{"formula": "NaAuTe", "sg": "Pmma, no. 51", "xc": "r2SCAN+rVV10", "magnetic moment [μB/atom]": 0.0}
{"formula": "Ta3AsSe3", "sg": "P63/m, no. 176", "xc": "PBEsol", "magnetic moment [μB/atom]": 0.0}
{"formula": "Pd2AuTl", "sg": "I4/mmm", "xc": "r2SCAN", "magnetic moment [μB/atom]": 0.0}
{"formula": "Mg2PdGa", "sg": "Fm-3m, no. 225", "xc": "PBEsol", "magnetic moment [μB/atom]": 0.0}
{"formula": "Zr3Mo2Si3B", "sg": "P63/mcm, no. 193", "xc": "r2SCAN", "magnetic moment [μB/atom]": 0.0}
{"formula": "BaZnAsH", "sg": "P3m1, no. 156", "xc": "r2SCAN", "magnetic moment [μB/atom]": 0.0}
{"formula": "LiSrH2F", "sg": "P4/mmm, no. 123", "xc": "r2SCAN", "magnetic moment [μB/atom]": 0.0}
{"formula": "PdSO4", "sg": "C2/c", "xc": "r2SCAN", "magnetic moment [μB/atom]": 0.0}
{"formula": "TmAg2Zn", "sg": "Fm-3m", "xc": "r2SCAN", "remark": "4f moments left out", "magnetic moment [μB/atom]": 0.0}
{"formula": "Ba3RhN3", "sg": "Cmcm, no. 63", "xc": "PBEsol", "magnetic moment [μB/atom]": 0.0}
{"formula": "AgCd2InS4", "sg": "Pmn21", "xc": "r2SCAN", "magnetic moment [μB/atom]": 0.0}
{"formula": "TiRhPdGa", "sg": "F-43m, no. 216", "xc": "r2SCAN", "magnetic moment [μB/atom]": 0.0}
{"formula": "BaAu2Si2", "sg": "I4/mmm, no. 139", "xc": "r2SCAN", "magnetic moment [μB/atom]": 0.0}
{"formula": "AcC2", "sg": "I4/mmm", "xc": "r2SCAN", "magnetic moment [μB/atom]": 0.0}
{"formula": "Ge4Te3I2", "sg": "P-3m1, no. 164", "xc": "r2SCAN+rVV10", "magnetic moment [μB/atom]": 0.0}
{"formula": "Li2Ge2Te3", "sg": "Cm, no. 8", "xc": "r2SCAN", "magnetic moment [μB/atom]": 0.0}